DFT results

| Formula | Symmetry | System | Theory | Remark | ΔE_sub [eV] |
|---|---|---|---|---|---|
| rhombohedral ScSnO2 | R-3m | As_Sn, on 1 of 7 sublattice sites | r²SCAN | - | 0.82 |
| Zr2Zn3Al3 | Pmmm | Hf substituting for Zr, 1 in 8 | MACE-MPA-0 (machine-learned potential) | - | 0.38 |
| orthorhombic CaAg2In5 | Immm | Cu_Ag, on 1 of 6 sublattice sites | r2SCAN+SOC | doubtful: it includes the strain energy of another functional's geometry | 0.08 |
| CoAl6Si2 | P31m | Ni substituting for Si, 1 in 12 | PBEsol | doubtful | -1.14 |
| cubic Rb2CaZnF6 | Fm-3m | O_F, on 1 of 24 sublattice sites | r2SCAN+D3(BJ) | doubtful: it includes the strain energy of another functional's geometry | 4.46 |
| Mg3Nb6O11 | P-3m1 | W substituting for Nb, 1 in 12 | optB88-vdW | doubtful: it includes the strain energy of another functional's geometry | 1.42 |
| monoclinic wolframite ScNbO4 | - | Mo_Nb, on 1 of 4 sublattice sites | HSE06 | doubtful: it includes the strain energy of another functional's geometry | 3.47 |
| infinite-layer SrCuO2 | P4/mmm | Ir substituting for Sr, 1 in 8 | r2SCAN+D3(BJ) | - | 7.83 |
| MoSSe | - | Cl_S in a sheet, on 1 of 12 sublattice sites | PBEsol | doubtful | 1.15 |
| Ti3MoRh2 | P-3m1 | Ag substituting for Rh (next to 8 Ti), 1 in 12 | PBEsol | - | 2.34 |
| monoclinic Li2Ti3O7 | P2_1/m | Nb_Ti (site 3 of 3), on 1 of 12 sublattice sites | r²SCAN | - | 2.07 |
| B1 PbS | - | I_S, on 1 of 16 sublattice sites | PBEsol | doubtful | 0.78 |